Simulation summary

formula	space group	lab value	method	result
CsBa2Cr2F11	I4/mmm	-	r2SCAN meta-GGA	mass per unit volume 4.35 g/cm3; cohesive energy of the solid 4.92 eV per atom
monoclinic MnO₂	#12	MnO2 (rutile, P42/mnm): density = 5.026 g/cm³	r²SCAN+U	mass per unit volume 3.24 g/cm3; E_hull (compound itself excluded from the hull) 49 meV atom⁻¹
monoclinic Sr₃Ru₂O₇F₂	#13	-	r2SCAN meta-GGA	mass per unit volume 5.68 g/cm3; E_hull (compound itself excluded from the hull) 25 meV atom⁻¹; cohesive energy of the solid 5.26 eV per atom
monoclinic SnCl₂	#14	SnCl2 (orthorhombic, Pnma): density = 3.95 g/cm³ (298 K)	r²SCAN+rVV10	mass per unit volume 3.50 g/cm3; E_hull (compound itself excluded from the hull) 22 meV atom⁻¹